According to PBEsol on HSE06 geometries, Al on Mg's site next to Ti on Mg's site in MgO [Fm-3m] (charge +1, spin 1, about C2v symmetry, nucleus: Ti with 6 O at 2.14 to 2.17 Å, part of the defect and with the most spin) (remark: transition-metal guests' couplings missed their lab check; the orbital term is left out, and may be large) has a dipolar hyperfine constant T for ⁴⁷Ti (A∥ = a_iso + 2T) of -5.95 MHz.
According to r2SCAN+rVV10, a surface Hf atom (bonded to 6 O, and to F of the adsorbate; 1.2 Å below the adsorbate-free surface's top heavy atom) beside reacted XeF2 (split into Xe (on Hf) and 2 × F (on Hf)) on pristine (001) facet of m-HfO2 (surface coverage 0.95 nm⁻²) (remark: the surface is metastable, as it has a lower form; other products may be lower) has a d_min(Hf–O) of 1.96 Å, a distance from Hf to its farthest bonded O neighbor of 2.50 Å and a Hf–F bond length to the adsorbate of 2.10 Å.
At the HSE06 level, the V_O decorated with 2 F near the interface between SiO2 and the (11-20) face of 4H-SiC (0.6 Å into the a-SiO2 from interface 1) (remark: one site in one model; shallow levels aren't counted) shows a stable charge state across the 4H-SiC band gap of 0.00 e.
According to r2SCAN+rVV10, Co on Hf's site in 1T-HfS2 [P-3m1] has a number of singly occupied orbitals in the 0 charge state of 1, a number of singly occupied orbitals in the -1 charge state of 0.0 and a Co site-projected magnetic moment inside the PAW augmentation sphere, defect charge 0 of 1.19 Bohr magnetons.
At the r2SCAN+rVV10 on rescaled PBEsol geometries level, the (13 11 -1) free surface of Rh [Fm-3m] (stepped surface with (110) terraces, unreconstructed) (remark: not checked against measurements; run without spin, though a magnetic state lies lower) shows a surface energy γ of 3.1 J/m^2.
At the PBEsol level, polar orthorhombic (Pca21) ZrO2 with Y on 3.12% of the cation sites and Cl on 1.56% of the anion sites (stress-free, one quasi-random Zr31YO63Cl cell, uniform polarization reversal with oxygen crossing the cation planes, through Pbcm) (remark: not checked against measurements) shows a polarisation switching barrier of 128.1 meV per formula unit, a relative energy of the reversed state (initial state = 0, dopants not redistributed) of 5.0 meV per formula unit and a ferroelectric polarization Ps along c, half of the total reversal 2P_s of 64.3 μC/cm2.
According to ωB97X-D3(BJ), Ir(acac)(CO)2 + HCl → IrCl(CO)2 + Hacac (gas phase) (Hacac: acetylacetone (enol), acac: acetylacetonate) has a change in entropy from reactants to products at 298 K and 1 bar of 57.8 J/(mol K).
According to B3LYP-D4/C-PCM, the first transition state of the Si-N bond-breaking wet-etch reaction of Si(NH2)3-NH2 (SiN_x cluster model) with aqueous OH⁻ (no further explicit waters, etchant at 1 mol/L, associative path; at this point: Si-O forms) has a Si–N distance to the leaving group of 1.744 Å, an absolute value of the imaginary frequency of 164 cm-1, a Si···O distance for the bond being formed of 2.516 Å and an angle θ between the incipient bond and the bond to the leaving group (LG) of 79 °.
According to r2SCAN, one additional N atom incorporated in an amorphous Ta50Si20N30 matrix (in one cell, at the highest saddle of the easiest endless path, with nearby atoms Si 1.70, Si 1.78, Ta 2.11, Ta 2.19 Å away, without zero-point energy) (remark: not checked against measurements; exchange with the host's own atoms wasn't searched, and may be easier; for H in metallic glasses such barriers are mostly above the measured ones; a learned potential made the glass) has a per-atom activation energy of the permeation coefficient with N2 gas as the reference state of 0.88 eV.
At the PBEsol level, the C–Mg complex (C_N–Mg_B) in hexagonal BN (at the measured lattice, charge 0, C1 symmetry, atom: the defect's C, with 2 B and 1 Mg as neighbours) shows a highest single-atom vibrational wavenumber with all other atoms frozen of 1084 cm-1.
According to ωB97M-V//ωB97X-D3(BJ), the gas-phase dissociation SiCl3(iPr-amd)⁻ → SiCl2(iPr-amd) + Cl⁻ (iPr-amd: N,N'-diisopropylacetamidinato) (remark: not checked against measurements) has a D(0 K) of 1.37 eV.
At the LDA on PBEsol geometries level, rhenium atoms randomly occupying titanium lattice sites in TiSi2 [Fddd] (defect-to-lattice-site ratio 2.9:100, corresponding to 9% of the titanium positions) shows a N(EF) of 0.27 states/(eV atom).
According to rev-vdW-DF2, the band of the bend of OH bonded to Si (mixed with the antisymmetric Si-O stretch of OH bonded to Si; 6 modes per cell) at the reacting site before the step O-H* + HfCl4 → O-HfCl3* + HCl on α-quartz SiO2(0001) with a geminal silanol density of 9.7 nm⁻² (lateral cell size 1.4 nm²) (remark: such values missed their lab check in r2SCAN+rVV10) has an intensity-weighted band center in the harmonic approximation of 1038 cm-1.
According to optB88-vdW//rev-vdW-DF2, Mo(CH2CHCHCH2)3 adsorbed on Mo(110) precovered with 9.1 NH per nm² (1.75 nm² cell) (remark: the same calculation in rev-vdW-DF2 missed its lab check on clean surfaces; an adsorbed state may be short-lived; the layer has a lower arrangement that the search missed; the clean surface was searched harder than the layer; it binds differently on the clean surface) has a change in adsorption energy relative to the clean surface (positive = weaker binding) of 4.69 eV.
At the RPBE//rev-vdW-DF2 level, I transfer to the surface (AlI3* → AlI2* + I*) on the Al-terminated Al3Ti(110) slab with a preadsorbed Cl layer of 10.0 atoms nm⁻² (simulation cell of 1.4 nm² in the surface plane) (remark: the layer has a lower arrangement that the search missed; the surface itself rearranges; may include a further rebuilding of the surface; it binds differently on the clean surface) shows a change in transition-state energy from the clean surface, with both energies relative to the gas of 2.96 eV.
According to HSE06 on r2SCAN+rVV10 geometries, a parallel bilayer of MgCl2 on PtS2 in AbC BcA stacking (sites lettered from the bottom, anions in capitals, strained to a common lattice) (remark: not checked against measurements) has a highest valence-band energy minus the top-side vacuum energy, at 0.50 of the way from the Γ point to the K point of -6.931 eV, a projected weight of the highest-energy valence band state on layer 1 from the bottom of 99 %, a projected weight of the highest-energy valence band state on layer 2 from the bottom of 1 %, a conduction band edge at a fraction 0.46 of the Γ→M path, referenced to the vacuum level above the slab of -4.298 eV, a share of the CBM partial charge density in layer 1 from the bottom of 99 % and a share of the CBM partial charge density in layer 2 from the bottom of 1 %.
According to r2SCAN, substitutional yttrium on an tungsten site in a-W50Si20N30 (site-averaged) (remark: not checked against measurements; a learned potential made the glass; some hops end in hardly any well; only 2 sites gave a value; sites were chosen for an easy hop of the host's atom) has a barrier to jump into a neighbouring W vacancy of 1.07 eV.
At the r2SCAN ΔSCF on r2SCAN+rVV10 geometries level, a surface O atom (bonded to H and 2 Zr, and to Ta of the adsorbate; 0.1 Å above the adsorbate-free surface's top heavy atom) beside the adsorbed product of the step O-H* + Ta(NtBu)(NEt2)3 → O-Ta(NtBu)(NEt2)2* + HNEt2 on hydroxyl-covered monoclinic ZrO2(001) with a bridging OH density of 7.5 × 10¹⁴ cm⁻² (surface coverage 0.93 nm⁻²) (remark: its lab check passed, but had no case like this; the product may have lower forms) shows an O 1s BE (vs. E_vac of the adsorbate-free surface, one-point calibration to experiment) of 537.00 eV, an oxygen 1s core-electron binding energy shift (ΔCEBE) from the same level in the substrate of 1.98 eV, an initial-state contribution to the substrate-referenced oxygen 1s binding-energy shift of 1.02 eV and a final-state contribution to the O 1s core-level shift relative to the substrate peak of 0.96 eV.
At the PBEsol on rescaled r2SCAN geometries level, a free-standing 1.56 nm diameter [001] nanowire of ZrSi2 [Cmcm] (42 atoms per repeat, as Zr14Si28, 300 K, current along the wire) (remark: not checked against measurements; partly reconstructed from the ideal cut) shows a Sharvin conductance at a Fermi-level offset of -0.2 eV of 4.23 G₀, a Sharvin conductance at a Fermi-level offset of -0.1 eV of 6.43 G₀, a Sharvin conductance at a Fermi-level offset of +0.1 eV of 6.87 G₀ and a Sharvin conductance at a Fermi-level offset of +0.2 eV of 5.89 G₀.
At the transition-state theory on HSE06-D3(BJ)//r2SCAN+rVV10 level, the reaction O-H* + InMe3 → O-InMe2* + CH4 (first ligand exchange) on GaAs (110) surface, OH:Ga = 1:1 and H:As = 1:1 in the top layer, OH on Ga and H on As (1.35 nm² slab cell) (remark: r2SCAN+rVV10 missed its lab check on barriers) shows a log10 of the number of barrier crossings per second per free site from the gas at 1 Torr, 100 °C of 3.4, a log10 of the number of barrier crossings per second per free site from the gas at 1 Torr, 200 °C of 2.4, a log10 of the number of barrier crossings per second per free site from the gas at 1 Torr, 300 °C of 1.7, a log10 of the number of barrier crossings per second per free site from the gas at 1 Torr, 400 °C of 1.3, a base-10 logarithm of the rate constant (s⁻¹) at 100 °C, with the adsorbed state as the initial state of 3.5 and a base-10 logarithm of the rate constant (s⁻¹) at 200 °C, with the adsorbed state as the initial state of 5.5.
At the r2SCAN+rVV10 level, the etch step HBr(g) → Br (held as an anion, near the surface but with no covalent bond to it) + H (on 1 O) (HBr splitting its H-Br bond, starting over In and O) on hydroxylated bixbyite In2O3(111), with 3.4 bridging OH per nm² (1.78 nm² cell) shows a vacuum-aligned HOMO level of the starting slab of -5.78 eV, a vacuum-aligned LUMO level of the starting slab of -4.04 eV and a Δμz per cell (surface with adsorbed products − initial surface, z pointing out of the surface) of -0.84 e Å.
At the optB88-vdW//rev-vdW-DF2 level, the reaction WCl5* + Si* → WCl4* + SiCl* on Si-terminated tetragonal WSi2(112) precovered with 14.5 Si per nm² (simulation cell of 1.24 nm² in the surface plane) (remark: the same calculation in rev-vdW-DF2 missed its lab check on clean surfaces' barriers; the surface itself rearranges; an adsorbed state may be short-lived; the layer rearranges into a lower form than its reference; the barrier may be too high, as the path starts above the reactants' lowest state; the search may have missed a lower arrangement of the layer; the path may rise further; only an estimate, as no saddle converged; further bonds break past the saddle) shows an activation energy of the reverse reaction from the separately adsorbed products of 2.40 eV.
According to TASK on r2SCAN+rVV10 geometries, the short-circuited CoSi2/o-Hf0.5Zr0.5O2/CoSi2 heterostructure (polar Pca2_1 phase, Si-terminated electrodes, all layers (001)-oriented) (8 cation planes thick, ordered alloy, fluorite-type CoSi2 strained to fit the film, abrupt single-domain model, polarization counted from cubic fluorite, with 1/2 F added for each outermost cation at its top interface, polarized away from the top interface) (remark: not checked against measurements; the electrode is strained by up to 5.1%; an electrode reconstructed) has a top-interface n-type SBH change from its stoichiometric value of 0.06 eV.
At the HSE06 on r2SCAN geometries level, an H atom (of a hydroxyl; nearest O at 0.967 and 2.77 Å; its O has Zn at 1.95 Å (which has 4 O), Zn at 2.03 Å (4 O)) at interstitial H (charge -1; as a hydroxyl; nearest metals Zn at 2.5 Å, Zn at 2.5 Å, Zn at 3.3 Å, Zn at 3.4 Å and Zn at 3.6 Å) in amorphous Ga-Zn oxide (Ga:Zn = 1:5) (remark: such values missed their lab check, which had only other elements; a learned potential made the glass; it may ionize in a larger cell; metals trap two of the electrons, and in HSE06 such forms are almost never as stable as charge +1) shows a C_Q(²H) of 0.303 MHz and an electric field gradient asymmetry parameter of 0.07.